Computed values

Compound & Case & Theory & Remark & Result \\
\hline
wurtzite AlN alloyed with Sc at 50% of the cation sites & (0001) growth plane, -1% biaxial strain, disorder represented by a single quasi-random Al24Sc24N48 supercell & r2SCAN+rVV10 & not checked against measurements & a 3.351 Å; c-axis length 4.923 Å \\
Si(110) slab with one H adsorbed on each Si atom of the top layer & reaction Si-H* + SiH4 → Si-SiH3* + H2, 1.25 nm² supercell, gas pressure 10 Pa & transition-state theory on optB88-vdW//r2SCAN+rVV10 & r2SCAN+rVV10 missed its lab check on sticking probabilities; a lower path may exist & activation energy for reaction out of the adsorbed state from the Arrhenius equation at 250 °C 2.55 eV; log10 of the surface reaction rate constant relative to the adsorbed state, k in s⁻¹, T = 250 °C -12.8; log10 of the reverse rate constant in s⁻¹ at 250 °C -15.0; log10 of the reaction probability at 250 °C -25.2 \\
isolated neutral Ni–Pb atom pair & head-on approach along the lowest potential curve found, at the stated c.m. energy & scalar-relativistic MP2 & not checked against measurements; lacks spin-orbit coupling, which matters here; less sure, as one determinant describes the pair poorly & classical turning point at 30 eV 1.393 Å; classical turning point at 100 eV 1.141 Å \\
the gas-phase ion-pair formation e⁻ + MoOCl(NH2) → MoCl(NH2)⁺ + O⁻ + e⁻ & - & B2GP-PLYP-D3(BJ)//ωB97X-D3(BJ) & not checked against measurements; a ground state's spin is unsure & thermochemical threshold Eth(0 K) 12.98 eV \\
Si–N bond cleavage by aqueous NH2O⁻ in the silicon nitride cluster model Si(NH2)2F-NHSiH3 & 3 extra explicit H2O, [etchant] = 1 M, associative pathway & PBE0-D3(BJ)/SMD//B3LYP-D4 & this method missed its lab check & G_rel of the 3rd intermediate (adduct, T = 25 °C, zero at isolated reactants) 11.8 kJ mol⁻¹; G_rel of the 4th TS (H transfer, 25 °C, zero at separated reactants) 34.3 kJ mol⁻¹; Gibbs free energy of the fourth intermediate (adduct) relative to the separated reactants at 25 °C 35.3 kJ mol⁻¹; ΔG of the product complex vs. separated reactants (25 °C) -29.6 kJ mol⁻¹ \\
gas-phase reaction AlBr3(thf) → AlBr3 + THF & thf: tetrahydrofuran & PBE0-D3(BJ) & this method missed its lab check & BDE at 298 K 144.5 kJ mol⁻¹; ΔS_rxn at 298 K and 1 bar 166 J/(mol K) \\
Si3N4 on Si(001) & Si atom (bonded to 2 N at 1.68 to 1.71 Å and 1 Si at 2.33 Å; 1.7 Å from the defect's centre; 1.1 Å into the Si from the interface) at an N dangling bond (backed by two Si) (charge +1; 0.7 Å into the Si from the interface) in a stack & HSE06 & one small model of the interface & ground-state intrinsic atomic orbital charge q_IAO of Si 1.08 e \\
gas-phase ion-pair formation e⁻ + Ca(allyl) → Ca⁺ + allyl⁻ + e⁻ & - & PBE0-D3(BJ)//ωB97X-D3(BJ) & not checked against measurements & thermochemical threshold Eth(0 K) 7.25 eV \\
gaseous CoCp(N2) & name: (cyclopentadienyl)(dinitrogen)cobalt & ωB97X-D3(BJ) & - & zero-point vibrational energy (ZPVE) 2.508 eV \\
elementary step ScCl2* + H* → ScCl* + HCl* on Al/Sc-terminated Al3Sc(111) & - & harmonic transition-state theory on r2SCAN+rVV10//rev-vdW-DF2 & the same calculation in rev-vdW-DF2 missed its lab check on barriers; only an estimate, as no saddle converged & log10 of the site-normalized forward rate constant in s⁻¹ at unit coverages, 200 °C -17.8; log10 of the site-normalized forward rate constant in s⁻¹ at unit coverages, 300 °C -12.1; log10 of the site-normalized forward rate constant in s⁻¹ at unit coverages, 400 °C -8.0; log₁₀(k_−1/s⁻¹), reverse step, per site with θ = 1 for each reacting adsorbate, T = 300 °C 10.9 \\
the gas-phase oxidative addition Ru(CH2CHCHCH2)(CO)2 + SiH4 → RuH(CH2CHCHCH2)(SiH3)(CO)2 & - & transition-state theory with Eckart tunneling on ωB97M-V//ωB97X-D3(BJ) & this method missed its lab check on rates; in ωB97M-V at 300 °C it's limited by collisions, so only an upper bound; a far lower saddle may exist; overstated, as the saddle lies below the reactants; may be far slower at low pressure & log10 of the high-pressure-limit rate constant (cm³ molecule⁻¹ s⁻¹) at 100 °C -9.4; log10 of the high-pressure-limit rate constant (cm³ molecule⁻¹ s⁻¹) at 200 °C -9.3; log10 of the high-pressure-limit rate constant (cm³ molecule⁻¹ s⁻¹) at 300 °C -9.3; log10 of the high-pressure-limit rate constant (cm³ molecule⁻¹ s⁻¹) at 400 °C -9.3 \\
methylated amorphous SiO2 (a model of SiOCH), with 2.8 Si-CH3 and 1.4 OH per nm² & triethylaluminium adsorbed, 1.45 nm² cell & ωB97M-V//r2SCAN+rVV10 & not checked against measurements; one patch of a glass that a learned potential made; the slab may have a lower form & adsorption energy for molecular (undissociated) adsorption, negative if favorable -1.13 eV \\